First-principles data

Calculations on yttrium nitride (YN) (space group P63/mmc) with HSE06 (remark: doubtful: it includes the strain energy of another functional's geometry) yield a formation energy per atom of -1.80 eV/atom. In the lab, YN (fcc, Fm-3m) shows a formation enthalpy of -71.5 kcal/mol, or -1.55 eV/atom (298 K).
With HSE06, we obtain for ZnHgCdS3 (space group Pmm2) a computed lowest direct bandgap of 1.662 eV.